DFT results

Ba₃O₇Sr₄ [Immm, No. 71]; diffusion Monte Carlo on cohesion (with LDA's fixed nodes); DMC cohesive energy: 5.17 eV/atom